| Compound | System | Functional | Remark | Result |
|---|---|---|---|---|
| Mo(110)/BCC Ta(110) coincidence interface doped with Sn | one solute atom per 0.63 nm², matched at 9:8 surface cells, rotated by 19.5°, Ta strained by 1.1% and 1.1% | r2SCAN | not checked against measurements; an idealized interface, with no sites tried inside the Ta; an atom of the conductor has entered the other material | free-surface segregation energy from a substitutional site in bulk Mo (negative if bound) (solute on the Mo fracture surface) -2.87 eV |
| titanium at the coincidence-lattice interface of molybdenum (110) with the (0001) face of β-phase Si3N4 | one solute atom per 1.05 nm², matched at 15:2 surface cells, rotated by 19.5°, Si3N4 strained by 3.6% and 1.5% | r2SCAN | not checked against measurements; an idealized interface, with no sites tried inside the Si3N4; the fracture surfaces are metastable; the parted face has a broken bond, near which the guest sits; includes a transfer of charge that parted faces wouldn't have | free-surface segregation energy from a substitutional site in bulk Mo (negative if bound) (solute on the Si3N4 fracture surface) -2.66 eV |
| Hf at the Mo(001)/TiN(001) coincidence interface | one solute atom per 0.79 nm², matched at 8:9 surface cells, rotated by 45°, TiN strained by -0.7% and -0.7% | r2SCAN | not checked against measurements; an idealized interface, with no sites tried inside the TiN | free-surface segregation energy from a substitutional site in bulk Mo (negative if bound) (solute on the TiN fracture surface) 3.31 eV |
| Ni in the Mo Σ17 (530)[001] symmetric tilt GB (bcc) | one solute atom per 0.87 nm² | r2SCAN | not checked against measurements | free-surface segregation energy from a substitutional site in bulk Mo (negative if bound) (solute at its most stable site on either fracture surface) -1.52 eV |